First-principles data

unsupported 6-cation-layer (001) slab cleaved from ferroelectric o-ZrO2 (Pca21), polar axis c, each side gains 1 HCl for every 27 Å² cell, face names follow the film's polarization when cut by LDA on r2SCAN+rVV10 geometries (remark: not checked against measurements; the film left that phase as it relaxed, and what it became depends on the search; sensitive to the arrangement of H) -> vacuum level of the positively polarized surface relative to the negatively polarized surface -0.25 eV
unsupported 8-cation-layer (011) slab cleaved from ferroelectric o-Hf0.5Zr0.5O2 (Pca21), spontaneous polarization along c, Hf/Zr/Hf/Zr plane sequence, 3 H2O/37 Å² adsorbed on each face, 1 H⁺/37 Å² shifted from the + face to the − face by r2SCAN+rVV10 (remark: not checked against measurements; sensitive to the arrangement of H) -> vacuum level of the positively polarized surface relative to the negatively polarized surface 0.83 eV
a free-standing (101) film of 8 cation layers cut from polar orthorhombic (Pca21) HfO2, polar axis c, with 1 × (Cl⁻ added on the positive face and H⁺ added on the negative face) per 36 Å² cell by HSE06 on r2SCAN+rVV10 geometries (remark: not checked against measurements; sensitive to the arrangement of H) -> vacuum level of the positively polarized surface relative to the negatively polarized surface 1.49 eV, Δ(E_vac − E_VBM) relative to the bare film (bulk VBM, mean of the two faces) 0.01 eV